Ga-Zn-O in the amorphous phase (Ga:Zn at. ratio 1:1), O atom (bonded to 2 Ga and 1 Zn at 1.82 to 1.97 Å), no defects, quench #6 / HSE06 on r²SCAN geometries (remark: such values missed their lab check; a learned potential made the glass) / C_Q(¹⁷O): 4.68 MHz
amorphous In-Zn oxide (In:Zn = 2:1), O atom (bonded to 2 In and 2 Zn; 3.50 Å from the defect) at an O vacancy (charge 0; the missing O was bonded to 3 In and 1 Zn; nearest metals In at 1.7 Å, In at 2.2 Å, Zn at 2.3 Å, In at 2.7 Å and Zn at 3.4 Å) / LAK on r²SCAN geometries (remark: such values missed their lab check; a learned potential made the glass; it may ionize in a larger cell) / C_Q(¹⁷O): -1.00 MHz
amorphous Ga2O3, O atom (bonded to 3 Ga; 2.75 Å from the defect) at an O vacancy holding two H (charge +2; as one H on metal and a hydroxyl; the missing O was bonded to 3 Ga; nearest metals Ga at 1.7 Å, Ga at 2.1 Å, Ga at 2.9 Å, Ga at 3.3 Å and Ga at 3.4 Å) / HSE06 on r²SCAN geometries (remark: such values missed their lab check; a learned potential made the glass) / C_Q(¹⁷O): 6.42 MHz
amorphous oxide with a metal composition of In:Ga:Zn = 1:4:1, O atom (bonded to 3 Ga; 3.45 Å from the defect) at interstitial H (charge -1; as a hydroxyl; nearest metals Ga at 2.4 Å, Ga at 2.6 Å, Zn at 2.7 Å, Ga at 2.8 Å and In at 3.0 Å) / LAK on r²SCAN geometries (remark: such values missed their lab check; a learned potential made the glass; it may ionize in a larger cell; metals trap two of the electrons, and in HSE06 such forms are almost never as stable as charge +1) / C_Q(¹⁷O): 4.86 MHz